[HISS] hydrogen interstitial (H_i) in amorphous Ga-Zn oxide with Ga:Zn = 1:1, structure 6, 162 atoms per cell, E_F = E_C, μ = ½E(H₂) (remark: a learned potential made the glass; the activation energy is too high, to judge by measurements): lowest formation energy plus long-range migration barrier (charge +1) = 1.35 eV
[HISS] O vacancy in amorphous In–Ga–Zn–O with a cation ratio In:Ga:Zn of 1:4:1, mean over samples, E_F = E_c, versus ½O₂ (remark: a learned potential made the glass; not checked against measurements): lowest formation energy plus long-range migration barrier (charge +2) = 5.47 eV
[HSE06 (relaxed in HSE06)] V_O in a-In-Ga-O (In:Ga = 1:1), structure 8, 180 atoms per cell, E_F = E_C, μ = ½E(O₂) (remark: a learned potential made the glass; not checked against measurements): lowest formation energy plus long-range migration barrier (charge +2) = 3.70 eV
[DFT-r2SCAN] hydrogen interstitial (H_i) in amorphous Ga-Zn oxide with Ga:Zn = 1:2, structure 3, 156 atoms per cell, E_F = E_C, μ = ½E(H₂) (remark: a learned potential made the glass; the activation energy is too high, to judge by measurements): lowest formation energy plus long-range migration barrier (charge +1) = 0.48 eV
[DFT-r2SCAN] hydrogen interstitial (H_i) in amorphous In-Zn oxide with In:Zn = 2:1, structure 5, 168 atoms per cell, E_F = E_C, μ = ½E(H₂) (remark: a learned potential made the glass; the activation energy is too high, to judge by measurements): lowest formation energy plus long-range migration barrier (charge +1) = -0.37 eV
[DD-PBE0] interstitial H in a non-crystalline In-Ga-Zn mixed oxide (In:Ga:Zn = 2:1:3 by moles of metal), structure 1, 162 atoms per cell, E_F = E_C, μ = ½E(H₂) (remark: a learned potential made the glass; the activation energy is too high, to judge by measurements): lowest formation energy plus long-range migration barrier (charge +1) = 0.45 eV
[HSE06 (relaxed in HSE06)] an O vacancy in amorphous In-Ga oxide (In:Ga = 3:1), 180-atom sample no. 3, Fermi level at the conduction band minimum, against ½O2 (remark: a learned potential made the glass; not checked against measurements): lowest formation energy plus long-range migration barrier (charge +2) = 3.06 eV
[DFT-HSE06] O vacancy in amorphous In–Ga–Zn–O with a cation ratio In:Ga:Zn of 1:3:6, structure 5, 154 atoms per cell, E_F = E_C, μ = ½E(O₂) (remark: a learned potential made the glass; not checked against measurements): lowest formation energy plus long-range migration barrier (charge +2) = 4.11 eV
[HSE06 (relaxed in HSE06)] an O vacancy in amorphous In-Ga oxide (In:Ga = 1:2), 180-atom sample no. 7, Fermi level at the conduction band minimum, against ½O2 (remark: a learned potential made the glass; not checked against measurements): lowest formation energy plus long-range migration barrier (charge +2) = 4.14 eV
[HSE06 (relaxed in HSE06)] an O vacancy in amorphous In-Ga-Zn oxide (In:Ga:Zn = 3:1:2), 168-atom sample no. 1, Fermi level at the conduction band minimum, against ½O2 (remark: a learned potential made the glass; not checked against measurements; corrected for the glass's own relaxation): lowest formation energy plus long-range migration barrier (charge +2) = 2.52 eV
[DFT-r2SCAN] V_O in a-In-Zn-O (In:Zn = 1:1), structure 1, 162 atoms per cell, E_F = E_C, μ = ½E(O₂) (remark: a learned potential made the glass; not checked against measurements; corrected for the glass's own relaxation): lowest formation energy plus long-range migration barrier (charge +2) = 2.60 eV
[DD-PBE0] interstitial H in a non-crystalline In-Ga-Zn mixed oxide (In:Ga:Zn = 1:2:1 by moles of metal), structure 5, 171 atoms per cell, E_F = E_C, μ = ½E(H₂) (remark: a learned potential made the glass; the activation energy is too high, to judge by measurements; the highest saddle's energy is only estimated): lowest formation energy plus long-range migration barrier (charge +1) = 0.99 eV